First-principles data

## bilayer of GaSe-type Ga2SeTe (Se-Ga-Ga-Te from the bottom) on GaSe-type Ga2SeTe (Te-Ga-Ga-Se from the bottom) in AbbA AccA stacking, sites lettered from the bottom, anions in capitals
HSE06-D3(BJ) on r²SCAN+rVV10 geometries results
remark: not checked against measurements; sensitive to the layer spacing, which this method didn't relax
relative energy with respect to AbbA BaaB stacking: 115.47 meV per unit cell

## a bilayer of GaSe-type Ga2SSe (Se-Ga-Ga-S from the bottom) on GaSe-type Ga2SSe (S-Ga-Ga-Se from the bottom) in AbbA CbbC stacking, sites lettered from the bottom, anions in capitals
optB86b-vdW results
remark: not checked against measurements; sensitive to the choice of valence shells
relative energy with respect to AbbA BaaB stacking: 2.29 meV per unit cell
interlayer distance between facing atomic planes: 3.243 Å

## an antiparallel bilayer of GaSe-type AlSe on GaSe in AbbA CbbC stacking, sites lettered from the bottom, anions in capitals, strained to a common lattice
HSE06-D3(BJ) on r²SCAN+rVV10 geometries results
remark: not checked against measurements; sensitive to the layer spacing, which this method didn't relax
relative energy with respect to AbbA BaaB stacking: -1.36 meV per unit cell